When a neutral lanthanum-on-manganese antisite defect (LaMn) (site 1 of 3) in Cu1 Ge4 La2 Mn3 (P-4m2) (30 atoms/cell) is calculated with r²SCAN, the mean outward shift of the defect site's first shell of neighbours is 0.259 Å and the largest shift of a host atom is 0.264 Å.